Crystal & Space group & System & Theory & Result & observed \\
\hline
InAsSe3 & Cmc21 & - & r2SCAN+rVV10 & crystal density 5.74 g/cc; energy relative to the most stable decomposition products 4 meV per atom; cohesive energy per atom 3.16 eV atom⁻¹ & - \\
TiWB$_{2}$ & Amm2, #38 & - & r²SCAN & volume per atom 10 Å3/atom & - \\
BaPb$_{3}$O$_{4}$ (10$\bar{1}$2) surface & P$\bar{6}$2c, #190 & - & r²SCAN & surface energy γ 0.5 J m⁻² & - \\
ZrMo2O8 & C2/c & - & HSE & calculated minimum vertical gap between the valence and conduction bands 4.53 eV; calculated band gap with SOC 4.40 eV; crystal density 4.74 g/cc; energy relative to the most stable decomposition products 38 meV per atom & density = 4.771 g/cm³ (monoclinic, powder, X-ray density, X-ray diffraction) \\
ilmenite-type ZnTiO3 & R-3 & - & G0W0@r2SCAN, with spin-orbit coupling where it matters, at 300 K & m*$_{DOS}$ (electrons, G0W0) 13.78 m₀ & - \\
Mg$_{3}$Ag$_{2}$ (001) surface & I4/mmm, #139 & - & r²SCAN & E$_{vac}$ − E$_{F}$ 3.4 eV & - \\
Fe5Co & Cmmm & - & r²SCAN & highest magnetic moment on any atom 2.89 Bohr magnetons; net magnetization 2.54 T; magnitude of the spin polarization at the Fermi level 52 %; energy advantage of parallel spin alignment over the best alternative arrangement 122 meV per magnetic atom & - \\
SrMo2O4(PO4)2 & P21/c & - & r²SCAN & LTC in the direction of easiest heat flow at room temperature from the phonon Boltzmann equation at the r2SCAN level 2.99 W/mK & - \\
C54 TiGe$_{2}$ & - & - & GGA-PBEsol & shear modulus 94 GPa; elastic modulus (E) 225 GPa & - \\
Ba$_{3}$Ta$_{2}$O$_{8}$ & R$\bar{3}$m, #166 & gap: HSE06, wavelength: 420, thickness: 500 & r2SCAN with independent particles and HSE06's gap & variation of the optical absorption onset with polarisation 0.15 eV; α(420 nm) 0.00 per μm; photovoltaic efficiency limit for an absorber thickness of 500 nm 0.0 %; ε$_{∞}$ (IPA) 3.53; V$_{d}$ 44.7 & - \\
VCoP & Pnma, #62 & - & r²SCAN & volume per atom 11 Å3/atom & - \\
Ga$_{4}$Sb$_{3}$As & P$\bar{4}$3m, #215 & - & r2SCAN+rVV10, harmonic & lowest cell-doubling phonon frequency (r2SCAN, negative if imaginary) 45 cm^-1; r2SCAN frequency of the highest-lying Γ phonon before the LO-TO correction 236 cm^-1; r2SCAN frequency of the lowest optical mode at Γ (negative values denote imaginary frequencies) 60 cm^-1; centre of gravity of the r²SCAN vibrational density of states 155 cm^-1; zero-point energy (r2SCAN) 28.8 meV per atom; edge wavenumber ratio ν$_{high}$/ν$_{low}$ for the first gap in the r2SCAN lattice vibration spectrum (1 in the absence of a gap) 1.05 & - \\